Calculated properties

At the HSE06 on r2SCAN geometries level, BAs (F-43m) with a substitutional tellurium concentration of 1.1×10²¹ cm⁻³ (3.12% of the arsenic sublattice) (periodic array of neutral dopants, at the undoped r2SCAN lattice, no spin-orbit coupling) (remark: this method missed its lab check) shows a calculated band-gap change ΔEg for jellium electron doping of the pure host to the same carrier concentration of -0.030 eV, an optical mass of the pristine host at the same free-electron density with compensating jellium of 0.366 mₑ and an unscreened plasma energy Ep of the undoped host with an equal conduction-electron density on a uniform positive background of 2.07 eV.
According to HSE06-D3(BJ) on r2SCAN+rVV10 geometries, a bilayer of HfSSe (Se-Hf-S from the bottom) on GaSe midway between AbbA BaC and AbbA CbA stacking (sites lettered from the bottom, anions in capitals, strained to a common lattice) (remark: not checked against measurements; sensitive to the layer spacing, which this method didn't relax) has a stacking energy relative to AbbA BaC of 11.54 meV per unit cell.